Calculated properties

DFT-r2SCAN gives the Cu3Si (010) surface [Pmmn, no. 59] (terminated by 2 Cu over CuSi) a work function of 4.5 eV.
DFT-r2SCAN gives the Cu3Ni (100) surface [Pm-3m, no. 221] (terminated by 2 Cu over NiCu) a work function of 4.7 eV.
DFT-r2SCAN predicts that the AlBa6Zn (101) surface [I4/mmm, no. 139] (terminated by Ba over Ba and Al) has a work function of 2.4 eV.
DFT-r2SCAN gives the (001) surface of Hf3Mn2Ga6 [Pmmn] (ending in Hf over 2 Ga and 2 Hf) a work function of 4.2 eV.
DFT-r2SCAN predicts that the GdTl3 (110) surface [Pm-3m, no. 221] (terminated by 2 Tl over GdTl) has a work function of 3.9 eV.
DFT-r2SCAN gives the (10-10) surface of TbPt2Sn [P63/mmc] (ending in half a plane of Sn over TbPt2) a work function of 4.1 eV.
DFT-r2SCAN gives the (001) surface of Hf2Hg [I4/mmm] (ending in Hf over Hf) a work function of 3.7 eV.
DFT-r2SCAN gives the Al5Ba3 (10-10) surface [P6_3/mmc, no. 194] (terminated by 2 Al over Al) a work function of 3.2 eV.
DFT-r2SCAN gives the (10-11) surface of LaNi3 [R-3m] (ending in Ni over La) a work function of 3.1 eV.
DFT-r2SCAN predicts that the B2MnRh5Sc2 (210) surface [P4/mbm, no. 127] (terminated by Rh2B2 over Rh) has a work function of 4.7 eV.
DFT-r2SCAN gives the (110) surface of LaRu4Sb12 [Im-3] (ending in half a plane of Sb over Sb) a work function of 4.6 eV.
DFT-r2SCAN predicts that the Ni4PdTa (111) surface [F-43m, no. 216] (terminated by Pd over Ni) has a work function of 5.1 eV.
DFT-r2SCAN gives the B6CrSc2 (110) surface [Pbam, no. 55] (terminated by Sc over B, half a plane of B, B and Sc) a work function of 4.2 eV.
DFT-r2SCAN gives the PSn3Zr5 (10-11) surface [P6_3/mcm, no. 193] (terminated by Zr2P over ZrSn) a work function of 3.7 eV.
DFT-r2SCAN predicts that the Na2OSb2Ti2 (103) surface [I4/mmm, no. 139] (terminated by Sb over Na) has a work function of 3.4 eV.
DFT-r2SCAN gives the PbPdYb (10-10) surface [P-62m, no. 189] (terminated by Pb over Pd) a work function of 4.2 eV.
DFT-r2SCAN gives the CaGe2Pt (010) surface [Cmcm, no. 63] (terminated by CaGe2 over 2 Pt) a work function of 3.5 eV.
DFT-r2SCAN gives the (001) surface of MnSnSb2O8 [Cmmm] (ending in half a plane of SbO2 over SnO2) a work function of 5.8 eV.
DFT-r2SCAN predicts that the (001) surface of GdSnO [P4/nmm] (ending in Gd over 2 O) has a work function of 3.6 eV.
DFT-r2SCAN predicts that the CuTe2 (210) surface [Pa-3, no. 205] (terminated by 2 Te over Cu) has a work function of 5.1 eV.
DFT-r2SCAN gives the Al2CNb3 (100) surface [P4_132, no. 213] (terminated by Nb over Al) a work function of 3.9 eV.
DFT-r2SCAN gives the GeSb3Zr5 (10-11) surface [P6_3/mcm, no. 193] (terminated by half a plane of Zr2Ge over Sb) a work function of 3.9 eV.
DFT-r2SCAN gives the CLa5Sn3 (11-22) surface [P6_3/mcm, no. 193] (terminated by Sn over 2 La) a work function of 3.1 eV.
DFT-r2SCAN gives the (110) surface of HfTaFe4 [F-43m] (ending in half a plane of Fe over HfTaFe2) a work function of 4.0 eV.
DFT-r2SCAN gives the ordered TiVGe0.5Si0.5 (100) surface [P4mm, no. 99] (terminated by TiVSi over TiVGe) a work function of 4.1 eV.
DFT-r2SCAN gives the LiMg2Tl (100) surface [Fm-3m, no. 225] (terminated by 2 Mg over LiTl) a work function of 3.5 eV.
DFT-r2SCAN predicts that the ordered Sr0.0625Ca0.9375 (114) surface [P4/mmm, no. 123] (terminated by SrCa15 over SrCa15) has a work function of 3.0 eV.
DFT-r2SCAN gives the Ir2LaPSn (001) surface [P4/nmm, no. 129] (terminated by Sn over 2 Ir) a work function of 4.6 eV.
DFT-r2SCAN predicts that the kagome Fe3Sn2 (0001) surface [R-3m, no. 166] (terminated by Sn over 3 Fe) has a work function of 4.5 eV.
DFT-r2SCAN gives the Ge3Li2Tm3 (001) surface [Cmcm, no. 63] (terminated by TmGe over Tm) a work function of 3.3 eV.
DFT-r2SCAN gives the (001) surface of Y2ScIrGa3Ge2 [Amm2] (ending in Ir over 2 Ga) a work function of 4.2 eV.
DFT-r2SCAN predicts that the (100) surface of La3B2N4 [Immm] (ending in La3B2N4 over La3B2N4) has a work function of 3.0 eV.